With RPBE, we obtain for BiZnCs (11-21) (P-6m2) a surface formation energy of 0.2 J/m2. Calculations on an interstitial magnesium atom (Mg_i) in Sr2GeO4 (Pna21) with the study of a defect (r²SCAN, against HSE06's band edges, with one trapped carrier's self-interaction removed) yield a defect formation energy (DFE) with EF at the center of the band gap, under defect-favoring growth conditions of 1.08 eV and a ΔEf of the interstitial (EF at mid-gap, μ of the pure element) of -1.20 eV.